At the BEEF-vdW level, GaAl4P5 (I-4) shows a ΔH_f of -0.61 eV per atom.

At the MS1 level, CsKHgSe2 (I-4m2, No. 119) shows a computed min. direct gap of 0.477 eV.

At the PBEsol level, HfSn3O8 (P-4m2) shows a static k value of 10.3.

At the GW (G0W0 from r²SCAN) level, MgSiO3 (Ibam, No. 72) (sheared by +2.25% between the [001] and [010] axes) shows a computed min. direct gap of 7.781 eV. Measurements on unstrained MgSiO3 (enstatite, Pbca) find a band gap of 8.8 eV (300 K, normal-incidence specular reflectance).

According to r2SCAN, VMo (P4/mmm, No. 123) (superlattice, 3/3 stacking) has a ρ(300 K) of 10.9 μΩ·cm.

According to PBEsol, TiCo4Ga (F-43m, No. 216) (in the LuCo4Ga lattice) (remark: doubtful) has a mean density of states in a window of roughly ±0.2 eV centred on E_F of 1.406 states/eV per atom, a spin polarization ratio near the Fermi energy of -47.73 % and a maximum local spin moment of 1.116 μB.

According to rVV10+U, CaNiZnAl2 (I4mm, No. 107) has a mean density of states in a window of roughly ±0.2 eV centred on E_F of 0.580 states/eV per atom.

At the HSEsol level, Rh3P2 (P-4m2, No. 115) shows a computed band gap of 0.00 eV.

According to PBEsol, CsLuSTe (R3m, No. 160) has a m_h* (harmonic average over directions) of 0.339 mₑ, a Voigt–Reuss–Hill shear modulus of 23.47 GPa, a polycrystalline Young's modulus (Hill) of 58.44 GPa, a single-crystal elastic constant C11 of 68.86 GPa and a single-crystal elastic constant C12 of 18.88 GPa.

At the TM level, WCu (P63/mmc, No. 194) (in the NbCu lattice) shows a mean density of states in a window of roughly ±0.2 eV centred on E_F of 1.345 states/eV per atom and an average band velocity magnitude at E_F of 2.493 10⁵ m/s.

At the r2SCAN level, In2Al5As4P3 (R3m) (+0.5% biaxial strain in the (0001) plane) shows a static k value of 10.9.

According to PBEsol, K2CsI2Br (Immm, No. 71) has a static k value of 5.9.

According to r²SCAN+D3(BJ)-ATM, rock-salt AlN (-3.6% biaxial strain parallel to (001), zero out-of-plane strain) has an energy relative to the unstrained structure of 49.69 meV/atom and an average in-plane stress (tensile positive) of -29.89 GPa.

According to r2SCAN, L12 Pt3Ni (Pm-3m, No. 221) has a mean atomic volume of 14.3 Å3/atom.

At the HSE06 level, In4Al3PAs6 (R3m, No. 160) shows a computed band gap of 1.19 eV.

At the PBEsol level, CsSc2F7 (Cmmm) shows a mean electronic dielectric constant ε_∞ of 2.608 and a static refractive index n(0) averaged over directions of 1.615.